- ScTi3N4 (space group Pm-3m), on the lattice of ScIn3N4: r2SCAN meta-GGA density of states within about 0.2 eV of the Fermi level 0.559 states/eV per atom
- As2ScY (space group P4/mmm, No. 123): DFT-LDA (remark: without LO-TO splitting) highest zone-center phonon 244 cm⁻¹
- IMnSbSe2 (space group C2/m, No. 12), (001)-layered antiferromagnetic order: DFT-LDA magnetic moment 0.0 μB per atom
- AlAsErMn2 (space group I4mm, No. 107): DFT (PBEsol) volume 16 Å³ per atom
- CuMgO6Zn4 (space group P3m1, No. 156): MACE-MPA-0 (machine-learned potential) bulk modulus 128 GPa
- AgAlFN (space group P3m1, No. 156): PBE+D3(BJ) lattice constant a 3.510 Å, lattice constant c 5.838 Å, density 4.474 g/cm³, mean distance to the nearest neighbour 1.959 Å
- B4N3P (space group P-6m2, No. 187): MACE-MPA-0+D3(BJ) (machine-learned potential) volume 10 Å³ per atom
- double perovskite AlO6Sr2Ta: DFT-LDA volume 11 Å³ per atom